| crystal | symmetry | system | theory | remark | E_vac − EF [eV] |
|---|---|---|---|---|---|
| CaRh₂Al₂ (1 0 0) surface | P4/nmm | 4.3-Å-thick slab | TASK | - | 2.54 |
| MgIn₈ | - | (001) thin film, thickness of about 10 Å, with substitution of the outermost In by Ga | HSE06 hybrid DFT | doubtful | 3.99 |